Crystal  Space group  Case  Method  Remark  Result
Os2AlInO8  P-1  -  DFT-r2SCAN  doubtful  shear modulus (Hill average) 103.2 GPa; Young's modulus (Hill average) 269.1 GPa; highest zone-centre vibration of the computed cell 759.9 cm⁻¹; energy of mixing from OsAlO4 and OsInO4 in the P21/c structure 11.00 meV/atom; Poisson's ratio (Hill average) 0.304; longitudinal speed of sound in a polycrystal 6.634 km/s
Ag2ZnSiO4  Pc  +0.5% uniaxial strain along [001]  DFT-PBEsol  -  lowest optical phonon at the zone centre (negative if imaginary) 40.25 cm⁻¹
trigonal Pt3ZrS8  P-3m1, no. 164  -  DFT (LDA)  doubtful: it relaxed to a cell whose proportions differ from the given one's by over 8%  energy of formation -0.83 eV per atom
tetragonal Rb2SeCl4I2  I4/mmm, no. 139  -  r2SCAN+D4  doubtful: it includes the strain energy of another functional's geometry  energy of formation -1.23 eV per atom
monoclinic MoSrF6  C2/m, no. 12  (100) plane strained biaxially by +1.5%  DFT (LDA)  -  density of states within about 0.2 eV of the Fermi level 0.909 states/eV per atom; spin polarisation near the Fermi level 100 %; largest spin moment on one atom 1.628 μB
rock-salt calcium monoselenide  Fm-3m, no. 225  +1.5% uniaxial deformation along [111], cell otherwise fixed  DFT-r2SCAN  -  mean distance to the nearest neighbour 2.986 Å; shortest distance from Se to its first shell of neighbours 2.986 Å; longest distance from Se to its first shell of neighbours 2.986 Å
orthorhombic In2TiY2  Immm, no. 71  -  SevenNet-l3i5 (machine-learned potential)  -  lowest optical phonon at the zone centre (negative if imaginary) 46.18 cm⁻¹
rhombohedral Mg4KAs3  R-3m, no. 166  -  DFT-HSE06  -  calculated smallest direct gap 1.517 eV
tetragonal GaAsSe4  P-42c, no. 112  -  EV93  -  mean electronic relative permittivity 6.217; long-wavelength refractive index (mean over directions) 2.493
monoclinic Hg4S2SeTe  C2/m, no. 12  using the Pb4S2SeTe cell parameters  DFT-r2SCAN  -  mean distance to the nearest neighbour 2.734 Å; mean distance from the Hg site to its 6 nearest neighbours 3.099 Å
cubic ordered IrAl0.5Ga0.5  Fm-3m, no. 225  -  DFT-HSE06  -  calculated band gap 0.00 eV
monoclinic BiSbSeTe2  P2/m, no. 10  -  r2SCAN0  -  calculated band gap 1.20 eV
trigonal actinium(III) oxide (Ac2O3)  P-3m1, no. 164  -  DFT-r2SCAN  -  lowest optical phonon at the zone centre (negative if imaginary) 79.55 cm⁻¹
Sc2ZrIn  Pmmm  -  DFT-PBEsol  -  bulk modulus 74 GPa
tetragonal CuY2O2  I4/mmm, no. 139  -  DFT (LDA)  without LO-TO splitting  top optical phonon 564 cm⁻¹
monoclinic AuRb3CsICl2  Pm, no. 6  -  CAM-B3LYP  -  calculated smallest direct gap 6.282 eV